DFT results

At the DFT (LDA) level, the (110) surface of TiNiZnIn [F-43m] (4.4 Å film) shows a work function of 4.66 eV.
According to r2SCAN+rVV10, SnTl2F2Cl4 [C2/m] has a mean distance from Cl to its nearest neighbour of 2.435 Å.
According to DD-r2SCANH, CsCOF3 (cesium trifluoromethoxide) [P2_1/c] has a calculated widest gap near the Fermi level of 11.32 eV and a calculated gap between filled and empty levels of 11.32 eV.
According to r2SCAN+D3(BJ), ordered Sn0.75Si0.25STe [P1] has a formation energy of -0.32 eV per atom.